Computed values

Within B3LYP-D4/C-PCM, the fourth intermediate in the aqueous cleavage of the Si-O bond of SiF3-OSn(OH)3 (a cluster model of a silicate of Sn) by H3PO4 (3 further explicit waters, etchant at 1 mol/L, associative path; at this point: adduct) is found to have a r(Si–O_leaving) of 1.845 angstrom.
Within HSE06-D3(BJ)//r2SCAN+rVV10, the etch step (*O)3Si(OH) + HF(g) + NH3(g) → (*O)3SiF + H2O(g) + NH3(g) (HF replacing OH, with NH3 as the proton's relay) on amorphous SiO2 with 1.4 free OH per nm² (at the Si that starts bonded to O at 1.62, O at 1.63, O at 1.65 and O at 1.66 Å, whose 1.62 Å bond breaks, 1.45 nm² cell) (remark: r2SCAN+rVV10 missed its lab check on barriers; a lower path may exist; one patch of a glass that a learned potential made; one site of one small amorphous model; the surface is metastable, as it has a lower form) is found to have an intrinsic activation barrier (referenced to the adsorbed reactants) of 0.76 eV, an energy of the transition state with respect to the infinitely separated reactants of -0.67 eV, a reverse barrier from an intermediate of 0.44 eV and an effective activation energy E_a,eff (largest rise from any state to any subsequent state, desorption included) of 1.07 eV.
The reaction Si(SiH3)4(g) → Si(SiH3)3* + SiH3* (dissociative adsorption; the two halves go to facing atoms of two dimer rows) at whichever two nearby dimer atoms give the lowest path (bare Si and bare Si) on clean Si(001)-2×1 (2.36 nm² cell) was studied in r2SCAN+rVV10 (remark: other bonds change too; the saddle covers only part of the step; the saddle may be that of another motion), where its zero-point vibrational energy (ZPVE) correction to the barrier height, measured from the adsorbed state equals 0.00 eV and its zero-point vibrational energy (ZPVE) correction to the TS energy, relative to the separated reactants equals -0.02 eV.
Within optB88-vdW//rev-vdW-DF2, Al(C2H5)3 adsorbed on Al/Ir-terminated IrAl(110) precovered with 6.8 Cl per nm² (1.02 nm² cell) (remark: the same calculation in rev-vdW-DF2 missed its lab check on clean surfaces; an adsorbed state may be short-lived; it may split as it lands; a bond is so stretched that an adsorbate may be little more than its pieces; it binds differently on the clean surface) is found to have a shift in adsorption energy vs. the clean surface (positive if weaker) of 0.57 eV.
Within GGA-PBEsol, Y/Nb co-substituted HfO2 (monoclinic, P21/c) with cation fractions of 6.25% and 6.25%, respectively (epitaxially strained to the (001) plane of the polar phase at -2% biaxial strain, in its own lowest-energy orientation, single Hf28Y2Nb2O64 SQS) (remark: not checked against measurements) is found to have a computed E_g (counting any defect levels) of 3.1 eV.
Within PBEsol on r2SCAN geometries, Cr diffusion via vacancies in Hf (space group P6_3/mmc, no. 194) (substituting for Hf, as a complex with a vacant Hf site) (remark: the same calculation in r2SCAN missed its lab check on differences between solutes) is found to have an activation energy of diffusion with equilibrium vacancies of 3.18 eV and an extrinsic diffusion activation energy (fixed vacancy concentration) of 0.83 eV.
Within LAK on r2SCAN geometries, an In atom (neighbours O at 2.02, 2.03, 2.12, 2.15 and 2.44 Å; nearest metal In at 3.17 Å; 4.7 Å from the defect) at an O vacancy holding one H (charge 0; as H on metal; the missing O was bonded to 2 In and 2 Zn; nearest metals Zn at 1.8 Å, In at 2.1 Å, Zn at 2.5 Å, In at 2.5 Å and Zn at 3.7 Å) in non-crystalline In–Ga–Zn oxide with [In]:[Ga]:[Zn] = 3:1:1 (remark: a learned potential made the glass; it may ionize in a larger cell; this form is never the stable one in HSE06) is found to have an integrated s spin density within the atom's PAW sphere of 0.003 electrons, a p component of the local spin magnetization in the PAW sphere of 0.003 electrons and a l = 2 spin population in the atom's PAW augmentation sphere of 0.001 electrons.
Within ωB97M-V/C-PCM//B3LYP-D4, the cleavage of the Zn–O bond in the Zn(OH)(H2O)2–OIn(OH)2(H2O) cluster (a model of In, Ga, Zn or Sn oxide, e.g. IGZO or ITO) by aqueous HF2⁻ (3 extra explicit H2O, [etchant] = 1 M, incoming ligand coordinates to the metal first) (remark: this method missed its lab check; the change with temperature is unreliable; the metal has fewer neighbors than in many solids, so may react far more easily than its film; the metal may hold too few waters; ωB97M-V's barriers on metals are below measured ones; forms with a further bridge, which can be much lower, were left out) is found to have a log10 of the pseudo-first-order Eyring rate constant per bond in s⁻¹ at 80 °C and 1 mol/L etchant of 8.4.